{"formula": "amorphous InZnO_x (In/Zn = 5/1)", "case": "In atom (bonded to 6 O at 2.13 to 2.28 Å) (the lower in coupling of 2 such), pristine structure from quench run 5", "xc": "LAK on r²SCAN geometries", "remark": "such values missed their lab check, which had only other elements; a learned potential made the glass", "quadrupole coupling constant C_Q of ¹¹⁵In [MHz]": 50}
{"formula": "amorphous indium gallium zinc oxide with an atomic ratio of In:Ga:Zn = 2:1:1", "case": "In atom (bonded to 5 O; 2.82 Å from the defect) at interstitial H (charge -1; as a hydroxyl; nearest metals In at 2.4 Å, Ga at 2.5 Å, In at 2.8 Å, In at 2.8 Å and In at 3.2 Å)", "xc": "DFT-r2SCAN", "remark": "such values missed their lab check, which had only other elements; a learned potential made the glass; it may ionize in a larger cell; metals trap two of the electrons, and in HSE06 such forms are almost never as stable as charge +1; includes a lasting rearrangement of the glass", "quadrupole coupling constant C_Q of ¹¹⁵In [MHz]": 82, "EFG tensor asymmetry": 0.80}
{"formula": "amorphous InZnO_x (In/Zn = 2/1)", "case": "In atom (bonded to 5 O; 3.96 Å from the defect) at interstitial H (charge -1; as H on metal; nearest metals Zn at 1.6 Å, Zn at 2.4 Å, In at 2.7 Å, In at 3.3 Å and In at 3.4 Å)", "xc": "DFT-r2SCAN", "remark": "such values missed their lab check, which had only other elements; a learned potential made the glass; usually not the lowest form at this charge", "quadrupole coupling constant C_Q of ¹¹⁵In [MHz]": -230, "EFG tensor asymmetry": 0.67}
{"formula": "amorphous indium gallium zinc oxide with an atomic ratio of In:Ga:Zn = 3:1:2", "case": "In atom (bonded to 6 O; 2.49 Å from the defect) at interstitial H (charge +1; as a hydroxyl; nearest metals In at 2.5 Å, Ga at 2.5 Å, In at 2.6 Å, In at 2.7 Å and Zn at 2.8 Å)", "xc": "DFT-r2SCAN", "remark": "such values missed their lab check, which had only other elements; a learned potential made the glass", "quadrupole coupling constant C_Q of ¹¹⁵In [MHz]": -191, "EFG tensor asymmetry": 0.80}